r2SCAN predicts that BaBiTeO₆ (P312, trigonal) has a spin contribution to the total magnetic moment with SOC of 0.95 μB per formula unit.